DFT results

| Formula | System | Theory | Remark | Energy of solution of aluminum from corundum and H2O, forming monoclinic HfO2 [eV per Al] | Magnitude of the dopant-induced change in the vacuum potential step across the slab [eV] |
|---|---|---|---|---|---|
| vacuum-separated HfO2 (101) slab containing 6 cation planes and constructed from the tetragonal structure (space group P42/nmc) | indexed on a 3.6 × 3.6 × 5.2 Å cell, bare, doped with 1 Al for Hf and 1 interstitial H per 45 Å² cell, dopants in the middle layers | PBEsol on r2SCAN+rVV10 geometries | not checked against measurements; the doped film is only metastable | 1.006 | 0.05 |